Q: What does DFT-r2SCAN give for Cu1 Pd14 Sc1 [P4/mmm]?
A: The hyperbolic bandwidth is 0.00 eV and the mean ε2 over 800–2500 nm (interband only, no Drude term) is 54.

Task: estimate the DFT-r2SCAN result for NiRhPt [Cmcm].
Answer: hyperbolic bandwidth 0.00 eV and mean ε2 over 800–2500 nm (interband only, no Drude term) 62

Task: estimate the DFT-r2SCAN result for Ag2 Al1 Zn3 [C2/c].
Answer: hyperbolic bandwidth 0.00 eV and mean ε2 over 800–2500 nm (interband only, no Drude term) 58

Task: estimate the DFT-r2SCAN result for Au1 Cd2 Li2 [C2/m].
Answer: hyperbolic bandwidth 0.00 eV and mean ε2 over 800–2500 nm (interband only, no Drude term) 24

Task: estimate the DFT-r2SCAN result for Co1 Mo4 V5 [P4/mmm].
Answer: hyperbolic bandwidth 0.00 eV and mean ε2 over 800–2500 nm (interband only, no Drude term) 54

Task: estimate the DFT-r2SCAN result for V6MoAl [Amm2].
Answer: hyperbolic bandwidth 0.00 eV and mean ε2 over 800–2500 nm (interband only, no Drude term) 60

Q: What does DFT-r2SCAN give for HoNi4B [P6/mmm]?
A: The hyperbolic bandwidth is 0.00 eV and the mean ε2 over 800–2500 nm (interband only, no Drude term) is 46.

Task: estimate the DFT-r2SCAN result for ordered Ba0.5Ca0.5Ga2 [Immm].
Answer: hyperbolic bandwidth 0.00 eV and mean ε2 over 800–2500 nm (interband only, no Drude term) 20

Q: What does DFT-r2SCAN give for LaNi2Ga [Pmma]?
A: The hyperbolic bandwidth is 0.00 eV and the mean ε2 over 800–2500 nm (interband only, no Drude term) is 47.

Task: estimate the DFT-r2SCAN result for BaMgPt [Pnma].
Answer: hyperbolic bandwidth 0.00 eV and mean ε2 over 800–2500 nm (interband only, no Drude term) 35

Q: What does DFT-r2SCAN give for Nb4 Ta1 Zn1 [P4/mmm]?
A: The hyperbolic bandwidth is 0.00 eV and the mean ε2 over 800–2500 nm (interband only, no Drude term) is 53.

Task: estimate the DFT-r2SCAN result for Y4CuS2 [Cmcm].
Answer: hyperbolic bandwidth 0.00 eV and mean ε2 over 800–2500 nm (interband only, no Drude term) 26

Task: estimate the DFT-r2SCAN result for Al1 Pt1 Zn1 [Cmcm].
Answer: hyperbolic bandwidth 0.00 eV and mean ε2 over 800–2500 nm (interband only, no Drude term) 22

Task: estimate the DFT-r2SCAN result for Au2 Sn1 Zn1 [Pmmn].
Answer: hyperbolic bandwidth 0.00 eV and mean ε2 over 800–2500 nm (interband only, no Drude term) 36

Task: estimate the DFT-r2SCAN result for Au1 Ga8 Mg2 [P4/mmm].
Answer: hyperbolic bandwidth 0.00 eV and mean ε2 over 800–2500 nm (interband only, no Drude term) 84

Task: estimate the DFT-r2SCAN result for Au6 Ba2 Si1 Sn1 [R-3m].
Answer: hyperbolic bandwidth 0.00 eV and mean ε2 over 800–2500 nm (interband only, no Drude term) 38

Task: estimate the DFT-r2SCAN result for Ca1 Cu3 Ga5 [Cmcm].
Answer: hyperbolic bandwidth 0.00 eV and mean ε2 over 800–2500 nm (interband only, no Drude term) 48

Q: What does DFT-r2SCAN give for Ba2Pt3ZnGa4 [P-4m2]?
A: The hyperbolic bandwidth is 0.00 eV and the mean ε2 over 800–2500 nm (interband only, no Drude term) is 36.

Task: estimate the DFT-r2SCAN result for Ge4 Nb1 Ni15 [P4/mmm].
Answer: hyperbolic bandwidth 0.00 eV and mean ε2 over 800–2500 nm (interband only, no Drude term) 56

Q: What does DFT-r2SCAN give for As1 Ni4 Sb3 Sr2 [P-4m2]?
A: The hyperbolic bandwidth is 0.00 eV and the mean ε2 over 800–2500 nm (interband only, no Drude term) is 29.

Task: estimate the DFT-r2SCAN result for Ca3 Ni4 Zn2 [C2/m].
Answer: hyperbolic bandwidth 0.00 eV and mean ε2 over 800–2500 nm (interband only, no Drude term) 27

Q: What does DFT-r2SCAN give for Ga1 In10 Mg4 [I4/m]?
A: The hyperbolic bandwidth is 0.00 eV and the mean ε2 over 800–2500 nm (interband only, no Drude term) is 76.

Task: estimate the DFT-r2SCAN result for Ag1 Al1 Zn2 [Pmmm].
Answer: hyperbolic bandwidth 0.00 eV and mean ε2 over 800–2500 nm (interband only, no Drude term) 60

Task: estimate the DFT-r2SCAN result for Pt2 Sn1 Y6 [Immm].
Answer: hyperbolic bandwidth 0.00 eV and mean ε2 over 800–2500 nm (interband only, no Drude term) 38

Task: estimate the DFT-r2SCAN result for Au3 Ba1 Si1 [R3m].
Answer: hyperbolic bandwidth 0.00 eV and mean ε2 over 800–2500 nm (interband only, no Drude term) 18

Task: estimate the DFT-r2SCAN result for Ga10 Pd1 Sr2 [I4/mmm].
Answer: hyperbolic bandwidth 0.00 eV and mean ε2 over 800–2500 nm (interband only, no Drude term) 36

Task: estimate the DFT-r2SCAN result for Zr2CSb [P63/mmc].
Answer: hyperbolic bandwidth 0.00 eV and mean ε2 over 800–2500 nm (interband only, no Drude term) 29

Q: What does DFT-r2SCAN give for Cu1 In4 [I4/mmm]?
A: The hyperbolic bandwidth is 0.00 eV and the mean ε2 over 800–2500 nm (interband only, no Drude term) is 61.

Q: What does DFT-r2SCAN give for Mo1 Ru1 V1 [P4/nmm]?
A: The hyperbolic bandwidth is 0.00 eV and the mean ε2 over 800–2500 nm (interband only, no Drude term) is 63.

Q: What does r²SCAN+rVV10 give for BaPdSb [I41md]?
A: The hyperbolic bandwidth is 0.00 eV and the mean ε2 over 800–2500 nm (interband only, no Drude term) is 16.

Q: What does DFT-r2SCAN give for Sc2MgRh3 [P-3m1]?
A: The hyperbolic bandwidth is 0.00 eV and the mean ε2 over 800–2500 nm (interband only, no Drude term) is 41.

Q: What does DFT-r2SCAN give for Ca2Au6In [P-3m1]?
A: The hyperbolic bandwidth is 0.00 eV and the mean ε2 over 800–2500 nm (interband only, no Drude term) is 49.